Computed values

compound & space group & method & energy distance of the closest Weyl or Dirac node from EF (HSE06) [eV] & k-space distance between the Weyl points nearest EF (HSE06) [Å⁻¹] & smallest HSE06 gap on a spherical surface surrounding the Weyl or Dirac crossing closest to the Fermi energy [eV] & log₁₀(ne/cm⁻³) at 300 K from HSE06 \\
\hline
monoclinic As3 Cu1 Sn2 & Cc & HSE06 with spin-orbit coupling & 0.04 & 0.015 & 0.002 & 17.8 \\